First-principles data

compound; symmetry; system; functional; remark; isotropic hyperfine parameter a for ¹⁷O [MHz]; ¹⁷O anisotropic hfi parameter (A∥ − a)/2 [MHz]; nuclear quadrupole coupling constant of ¹⁷O [MHz]; spin density integrated over the atom's Voronoi cell [electrons]
α-quartz SiO₂; #154; Zr_Si-Vac_O associate, charge +1, spin 1/2, about C1 symmetry, nucleus: O with 2 Si at 1.58 to 1.64 Å, 1.58 Å from the atom with the most spin; DD-PBE0 on HSE06 geometries; this charge is never the stable one; -38.9; -11.8; -5.39; 0.071